* α-I2Zr, atomically thin sheet, 1 monolayer: HSE12 ionization potential (IP) 4.54 eV
* AsO8VY2 (space group I-4m2, No. 119), (100) face, film 10.6 angstroms in thickness: hybrid DFT (HSE06) ionization potential (IP) 8.49 eV
* CdGeK2Se4 (space group I-42m, No. 121), (001) face, film 16.9 angstroms in thickness: DFT (PBEsol) ionization potential (IP) 5.36 eV
* InS2SiTe, atomically thin sheet: PBEsol+D3(BJ) ionization potential (IP) 5.85 eV
* Hg3S2Te (space group Cc, No. 9), (010) face, film 6.5 angstroms in thickness: hybrid DFT (HSE06) ionization potential (IP) 5.80 eV
* Ge2Ni2TiZr (space group R3m, No. 160), (11-20) face, film 8.1 angstroms in thickness: DFT (PBEsol) ionization potential (IP) 3.96 eV
* F2O6P2Zr, atomically thin sheet: TM ionization potential (IP) 7.96 eV
* Be3N2 (space group P63/mmc, No. 194), (10-10) face, film 7.4 angstroms in thickness: DFT (r2SCAN) ionization potential (IP) 5.17 eV
* BeCu2I4 (space group I-42m, No. 121), (101) face, film 5.3 angstroms in thickness: HISS+SOC ionization potential (IP) 6.54 eV
* AsCdSbSn (space group Cc, No. 9), (010) face, film 9.0 angstroms in thickness: HLE16 ionization potential (IP) 6.00 eV
* HfSe4Ti (space group Imma, No. 74), (110) face, film 12.9 angstroms in thickness: GAM ionization potential (IP) 5.23 eV
* F6InScSn (space group P3, No. 143), atomically thin sheet, 1 monolayer: v2-sregTM (remark: doubtful) ionization potential (IP) 7.55 eV
* Ga3As2Sb (space group P31m), (10-10) surface, 18.5 Å film: rSCAN ionization potential (IP) 4.88 eV
* AgCdInSe3 (space group Cm, No. 8), (010) face, film 8.5 angstroms in thickness: PBEsol+D3(BJ) ionization potential (IP) 5.53 eV
* CaN2Ti (space group Pmmn, No. 59), (100) face, film 3.6 angstroms in thickness: mTASK ionization potential (IP) 2.86 eV
* IMgSbSe2 (space group C2/m, No. 12), (010) face, film 8.1 angstroms in thickness: HISS+SOC ionization potential (IP) 6.37 eV